{"formula": "polar orthorhombic (Pca21) Hf0.5Zr0.5O2 with Mg on 6.25% of the cation sites and compensating vacancies on 3.12% of the O sites", "case": "(111) film at 0% biaxial strain, one quasi-random Hf15Zr15Mg2O62 cell, uniform polarization reversal with oxygen crossing the cation planes, through Pbcm", "xc": "LDA", "remark": "not checked against measurements", "ferroelectric switching barrier [meV per formula unit]": 161.9, "energy of the switched state relative to the initial state, with the dopant sites unchanged [meV per formula unit]": 19.0, "half the switched polarization along c [μC cm⁻²]": 69.4}
{"formula": "Zn-Zr co-doped wurtzite AlN with 8.33% Zn and 8.33% Zr on the cation sites", "case": "uniform switching path through layered-hexagonal, (0001) film, ε_biax = -2%, one quasirandom Al40Zn4Zr4N48 cell", "xc": "LDA", "remark": "not checked against measurements", "ferroelectric switching barrier [meV per formula unit]": 481.2, "energy of the switched state relative to the initial state, with the dopant sites unchanged [meV per formula unit]": 3.3, "half the switched polarization along c [μC cm⁻²]": 137.2}
{"formula": "polar orthorhombic (Pca21) ZrO2 with Zn on 3.12% of the cation sites and Mo on 3.12% of the cation sites", "case": "stress-free, one quasi-random Zr30ZnMoO64 cell, lowest unconstrained path found for polarization reversal in 32 formula units", "xc": "HSE06 on r2SCAN+rVV10 geometries", "remark": "not checked against measurements", "ferroelectric switching barrier [meV per formula unit]": 11.2}
{"formula": "polar o-HfO2 with 6.25% of the cations replaced by In and 1.56% of the O sites left vacant as compensation", "case": "(111) film, +2% biaxial strain, one Hf30In2O63 SQS, lowest-barrier unconstrained switching path found, 32 f.u.", "xc": "r²SCAN", "remark": "not checked against measurements", "ferroelectric switching barrier [meV per formula unit]": 28.7}
{"formula": "polar orthorhombic (Pca21) HfO2 with Ce on 12.5% of the cation sites", "case": "(111) film at 0% biaxial strain, one quasi-random Hf28Ce4O64 cell, uniform polarization reversal through the tetragonal structure", "xc": "r²SCAN", "remark": "not checked against measurements", "ferroelectric switching barrier [meV per formula unit]": 62.0, "energy of the switched state relative to the initial state, with the dopant sites unchanged [meV per formula unit]": 3.5, "half the switched polarization along c [μC cm⁻²]": 46.8}
{"formula": "polar Pca2₁ orthorhombic ZrO2", "case": "-3% biaxially strained (011) film, homogeneous polarization reversal, O ions traversing the metal planes, Pbcm path", "xc": "r²SCAN", "remark": "not checked against measurements", "ferroelectric switching barrier [meV per formula unit]": 127.1, "half the switched polarization along c [μC cm⁻²]": 65.3}
{"formula": "polar o-HfO2 with 3.12% of the cations replaced by Be and 1.56% of the O sites left vacant as compensation", "case": "(001)-oriented film at -2% epitaxial strain, biaxial, one Hf31BeO63 special quasirandom structure, uniform switching in which polar layers become spacers and vice versa", "xc": "LDA", "remark": "not checked against measurements", "ferroelectric switching barrier [meV per formula unit]": 51.6, "energy of the switched state relative to the initial state, with the dopant sites unchanged [meV per formula unit]": -11.9, "half the switched polarization along c [μC cm⁻²]": 55.1}
{"formula": "polar o-Hf0.5Zr0.5O2 with 6.25% of the cations replaced by Ca and 3.12% of the O sites left vacant as compensation", "case": "(111) film, 0% biaxial strain, Hf15Zr15Ca2O62 SQS cell, homogeneous polarization switching via the tetragonal phase", "xc": "HSE06 on r2SCAN+rVV10 geometries", "remark": "not checked against measurements; the tetragonal structure is distorted", "ferroelectric switching barrier [meV per formula unit]": 46.3}
{"formula": "Hf0.25Zr0.75O2:Si (Pca2₁, Si on 3.12% of cation sites)", "case": "no applied stress, one quasirandom Zr24Hf7SiO64 supercell, single-domain homogeneous reversal by way of the T phase (P4_2/nmc)", "xc": "r2SCAN+rVV10", "remark": "not checked against measurements", "ferroelectric switching barrier [meV per formula unit]": 15.2, "energy of the switched state relative to the initial state, with the dopant sites unchanged [meV per formula unit]": -0.4, "half the switched polarization along c [μC cm⁻²]": 47.9}
{"formula": "polar o-HfO2 co-doped with cation-site Y (6.25%) and anion-site H (3.12%)", "case": "zero stress, single Hf30Y2O62H2 SQS, lowest-energy unconstrained switching path found, 32 f.u. reversed", "xc": "HSE06 on r2SCAN+rVV10 geometries", "remark": "not checked against measurements", "ferroelectric switching barrier [meV per formula unit]": 55.9}
{"formula": "polar orthorhombic (Pca21) HfO2 with Er on 6.25% of the cation sites and compensating vacancies on 1.56% of the O sites", "case": "(001) film at -2% biaxial strain, one quasi-random Hf30Er2O63 cell, uniform polarization reversal with the polar and spacer layers swapping roles", "xc": "r²SCAN", "remark": "not checked against measurements", "ferroelectric switching barrier [meV per formula unit]": 70.8, "energy of the switched state relative to the initial state, with the dopant sites unchanged [meV per formula unit]": 21.0, "half the switched polarization along c [μC cm⁻²]": 53.8}
{"formula": "ZrO2:Se in the polar Pca21 orthorhombic phase, 3.12% anion-site substitution", "case": "unclamped Zr32O62Se2 supercell, homogeneous polarization inversion via centrosymmetric Pbcm, O shifting across the cation planes", "xc": "r2SCAN+rVV10", "remark": "not checked against measurements", "ferroelectric switching barrier [meV per formula unit]": 77.9, "energy of the switched state relative to the initial state, with the dopant sites unchanged [meV per formula unit]": 0.1, "half the switched polarization along c [μC cm⁻²]": 55.4}